Simulation summary

## hexagonal Nb4GeC2Sb [P-6m2], neutral V_Nb defect (site 1 of 2), 32-atom simulation cell, with respect to the elemental phases
r2SCAN+SOC results
remark: doubtful: it includes the strain energy of another functional's geometry
defect formation energy: 2.47 eV

## Ba2IrPt3Ge4 [P-4m2], neutral Ba interstitial, 30-atom cell, from the pure elements
DFT-PBEsol results
defect formation energy: 3.71 eV

## monoclinic MoHf2SnS8 [C2/m], neutral V_S defect (next to 2 Hf and 1 Sn), 24-atom simulation cell, with respect to the elemental phases
DFT-r2SCAN results
defect formation energy: 2.14 eV

## monoclinic ordered W0.25Mo0.75S0.5Se1.5 [Pm], neutral V_Mo defect (site 3 of 3), 24-atom simulation cell, with respect to the elemental phases
PET-OMat-S (machine-learned potential) results
remark: doubtful: it includes the strain energy of another functional's geometry
defect formation energy: 5.45 eV

## monoclinic ZrSc5P6 [C2/m], neutral Sc_P defect (site 2 of 2), 36-atom simulation cell, with respect to the elemental phases
DFT (LDA) results
remark: doubtful: it includes the strain energy of another functional's geometry
defect formation energy: 4.78 eV

## triclinic SiO2 [P1], neutral B_i defect, Si-rich limit, 24-atom supercell
TM results
remark: doubtful: it includes the strain energy of another functional's geometry
defect formation energy: 3.51 eV

## trigonal Zr3SSe4Te [P3m1], neutral Te_Se defect (site 3 of 4), 36-atom simulation cell, with respect to the elemental phases
PET-MAD-S 1.6 (machine-learned potential) results
remark: doubtful: it includes the strain energy of another functional's geometry
defect formation energy: 0.84 eV

## monoclinic Al3Ta2Hf4C3 [C2/c], neutral Al_Ta defect, 24-atom simulation cell, with respect to the elemental phases
DFT-HSE06 results
remark: doubtful: it includes the strain energy of another functional's geometry
defect formation energy: 2.10 eV

## orthorhombic MnCuRbTe2 [Imm2], neutral Te_Mn defect, 30-atom simulation cell, with respect to the elemental phases
SOGGA results
remark: doubtful: it includes the strain energy of another functional's geometry
defect formation energy: 1.57 eV

## tetragonal Hf4ScN4 [I4/m], neutral V_Sc defect, 36-atom simulation cell, with respect to the elemental phases
r2SCAN+SOC results
defect formation energy: 2.50 eV

## monoclinic ordered GaAs0.25Sb0.75 [Cm], neutral V_As defect (site 1 of 2), 32-atom simulation cell, with respect to the elemental phases
DFT-HSE06 results
remark: doubtful: it includes the strain energy of another functional's geometry
defect formation energy: 3.37 eV

## tetragonal AuLaN [P4/nmm], neutral V_N defect, 24-atom simulation cell, with respect to the elemental phases
PET-OMAD-S (machine-learned potential) results
defect formation energy: -1.08 eV

## monoclinic CsAsH [C2/m], neutral V_H defect, 54-atom simulation cell, with respect to the elemental phases
DFT (LDA) results
defect formation energy: 0.71 eV

## orthorhombic Al3Au2RhZrHf2 [Amm2], neutral Hf_Au defect, 36-atom simulation cell, with respect to the elemental phases
DFT-PBEsol results
defect formation energy: 3.27 eV

## hexagonal Ga3Ti7Hf3Sb3 [P-62m], neutral Sb_i defect, 32-atom simulation cell, with respect to the elemental phases
DFT-HSE06 results
remark: doubtful: it includes the strain energy of another functional's geometry
defect formation energy: 0.02 eV

## monoclinic InRbCs2I4 [P2/m], neutral Cs_Rb defect, 32-atom simulation cell, with respect to the elemental phases
DFT-PBEsol results
defect formation energy: -0.06 eV